First-principles data

* (2×2) phase of fcc-site O on Ir(111) at 1/4 ML coverage, F atom (bonded to Ir of the surface; one of 3 alike) of reacted ClF3 (split into Cl (on Ir) and 3 × F (on Ir)), surface coverage 0.98 nm⁻²: r2SCAN on r2SCAN+rVV10 geometries (remark: other products may be lower) net Bader charge of the fluorine atom in the ground state -0.56 e, QTAIM charge of F in the presence of the core hole, including the hole's charge 0.02 e, number of electrons gained by the adsorbate on core-hole formation from Bader analysis, which overestimates the charge transfer 0.50
* clean NiAl(110), F atom (bonded to C; one of 6 alike) of intact adsorbed hexafluoroacetylacetone (enol), surface coverage 1.08 nm⁻²: r2SCAN on r2SCAN+rVV10 geometries net Bader charge of the fluorine atom in the ground state -0.68 e, QTAIM charge of F in the presence of the core hole, including the hole's charge 0.04 e, number of electrons gained by the adsorbate on core-hole formation from Bader analysis, which overestimates the charge transfer 0.47, range of initial-state F 1s core-level shifts among like atoms (max − min) 0.47 eV
* amorphous SiO2 with 4.1 Si-CH3 per nm², F atom (bonded to Si of the surface) of reacted F2 (split into F (on Si) and CH3F (with CH3 from the slab, with no bond to the surface)), coverage 0.69 per nm²: r2SCAN on r2SCAN+rVV10 geometries (remark: one small patch, and a learned potential made the glass; other products may be lower) net Bader charge of the fluorine atom in the ground state -0.85 e, QTAIM charge of F in the presence of the core hole, including the hole's charge -0.02 e, number of electrons gained by the adsorbate on core-hole formation from Bader analysis, which overestimates the charge transfer 0.17
* Ru2Al3 (I4/mmm, no. 139), V_Al–F complex, lowest in energy of the symmetry-distinct Al sites, F coordination: 4 Al + 1 Ru: DFT (r2SCAN) Bader charge on F -0.92 e, F Bader volume 10.0 Å^3
* a-InGaZnO4 (6.9 OH/nm²), F atom (bonded to Mo; accepting an H bond from O; one of 4 alike) of intact adsorbed MoF6, surface coverage 0.86 nm⁻²: r2SCAN on r2SCAN+rVV10 geometries (remark: one small patch, and a learned potential made the glass; the surface is metastable, as it has a lower form; at best metastable, as a reacted form is lower; a bond of the surface opens) net Bader charge of the fluorine atom in the ground state -0.62 e, QTAIM charge of F in the presence of the core hole, including the hole's charge 0.03 e, number of electrons gained by the adsorbate on core-hole formation from Bader analysis, which overestimates the charge transfer 0.25, range of initial-state F 1s core-level shifts among like atoms (max − min) 0.43 eV
* 4H-SiC (P63mc), F on C's site next to a vacancy of C, 4H polytype, charge +3, on the C site with 4 Si at 1.89 Å and the C site with 4 Si at 1.88 to 1.90 Å, atom: F with 3 Si at 1.83 to 2.28 Å, part of the defect: DFT (r2SCAN) (remark: the vacancy's electrons may be shared out unevenly) net Bader charge on F in the ground state -0.93 e
* pristine p(2×2)-reconstructed Si(100) with buckled dimers, F atom (bonded to C; one of 6 alike) of intact adsorbed hexafluoroacetylacetone (enol), surface coverage 0.85 nm⁻²: r2SCAN on r2SCAN+rVV10 geometries net Bader charge of the fluorine atom in the ground state -0.67 e, QTAIM charge of F in the presence of the core hole, including the hole's charge 0.07 e, number of electrons gained by the adsorbate on core-hole formation from Bader analysis, which overestimates the charge transfer 0.15, range of initial-state F 1s core-level shifts among like atoms (max − min) 0.38 eV
* clean RuAl(110), F atom (in F4W; bonded to W, and to Al of the surface) of reacted WF6 (split into F4W (on Al and Ru) and 2 × F (on Al and Ru)), surface coverage 1.00 nm⁻²: r2SCAN on r2SCAN+rVV10 geometries (remark: other products may be lower) net Bader charge of the fluorine atom in the ground state -0.79 e, QTAIM charge of F in the presence of the core hole, including the hole's charge -0.08 e, number of electrons gained by the adsorbate on core-hole formation from Bader analysis, which overestimates the charge transfer 0.61
* Al2O3 (amorphous, 7.2 surface F per nm²), F atom (bonded to W, and to Al of the surface; one of 3 alike) of intact adsorbed WF6, surface coverage 0.90 nm⁻²: r2SCAN on r2SCAN+rVV10 geometries (remark: one small patch, and a learned potential made the glass; the surface is metastable, as it has a lower form; a bond of the surface opens) net Bader charge of the fluorine atom in the ground state -0.73 e, QTAIM charge of F in the presence of the core hole, including the hole's charge -0.02 e, number of electrons gained by the adsorbate on core-hole formation from Bader analysis, which overestimates the charge transfer 0.18, range of initial-state F 1s core-level shifts among like atoms (max − min) 0.15 eV
* ZrN (Fm-3m, no. 225), V_N–F complex, F adjacent to 6 Zr: DFT (r2SCAN) Bader charge on F -0.93 e, F Bader volume 10.8 Å^3
* bare Ru(0001), F atom (bonded to Si, and to Ru of the surface) of intact adsorbed SiMe3F, coverage 0.99 per nm²: r2SCAN on r2SCAN+rVV10 geometries (remark: at best metastable, as a reacted form is lower) net Bader charge of the fluorine atom in the ground state -0.87 e, QTAIM charge of F in the presence of the core hole, including the hole's charge -0.11 e, number of electrons gained by the adsorbate on core-hole formation from Bader analysis, which overestimates the charge transfer 0.23
* CaF2 (Fm-3m), Na on Ca's site, charge -1: DFT (r2SCAN) average net Bader charge of 8 fluorine atoms at a distance of 2.4 Å from the defect centre -0.84 e, average net Bader charge of 7 calcium atoms at a distance of 3.8 Å from the defect centre 1.69 e
* bare (-111) surface of monoclinic ZrO2, F atom (bonded to Zr of the surface) of reacted XeF2 (split into Xe (on Zr) and 2 × F (on Zr)), surface coverage 0.75 nm⁻²: r2SCAN on r2SCAN+rVV10 geometries (remark: other products may be lower) net Bader charge of the fluorine atom in the ground state -0.69 e, QTAIM charge of F in the presence of the core hole, including the hole's charge 0.03 e, number of electrons gained by the adsorbate on core-hole formation from Bader analysis, which overestimates the charge transfer 0.28
* β-Si3N4(0001) with 6.0 F and 6.0 NH per nm², surface F atom (bonded to Si, and to Al of the adsorbate; 0.1 Å below the adsorbate-free surface's top heavy atom) beside reacted AlMe2(OiPr) (split into C4H10AlFO (with F from the slab, on F) and CH3 (on Si)), surface coverage 0.67 nm⁻²: r2SCAN on r2SCAN+rVV10 geometries (remark: other products may be lower) net Bader charge of the fluorine atom in the ground state -0.90 e, QTAIM charge of F in the presence of the core hole, including the hole's charge -0.10 e
* fluorinated anatase TiO2(001), with 4.7 terminal F per nm², surface F atom (bonded to Ti; level with the surface's top heavy atom; one of 6 alike): r2SCAN on r2SCAN+rVV10 geometries (remark: the real surface's full reconstruction is left out) net Bader charge of the fluorine atom in the ground state -0.58 e, QTAIM charge of F in the presence of the core hole, including the hole's charge 0.06 e
* bare monoclinic HfO2(-111), F atom (bonded to Mo; F-Mo 1.84 Å) of intact adsorbed MoF6, coverage 0.76 per nm²: r2SCAN on r2SCAN+rVV10 geometries (remark: at best metastable, as a reacted form is lower) net Bader charge of the fluorine atom in the ground state -0.52 e